Simulation summary

We ran rev-vdW-DF2 on r2SCAN+rVV10 geometries on the reaction Si-H + H2 → Si-H + H2 of one molecule with one Si-H bond in amorphous SiCN:H dielectric whose H atomic fraction is 39% (represented by Si36N22C28H54) (for a representative 1.49 Å bond between the Si under attack (bound to 1 H, 1 N, 2 C) and the leaving-group H (bound to 1 Si)) (remark: not checked against measurements; the glass is a bond-switching model) and found that its energy of the molecule beside the bond before it reacts (relative to the free gas and the empty glass) is 0.04 eV. When the reaction Si-O + H2O → Si-OH + H-O of one molecule with one Si-O bond in organosilicate glass (SiCOH) with two methyl groups to three Si (modelled as Si27C18O45H54) (at one 1.64 Å bond picked for a low product, with the attacked Si bonded to 3 O and 1 C, and the leaving O to 2 Si at an angle of 140° to the bond) is calculated with r2SCAN on r2SCAN+rVV10 geometries (remark: not checked against measurements; the glass is a bond-switching model), the energy of the molecule beside the bond before it reacts (relative to the free gas and the empty glass) is -0.24 eV.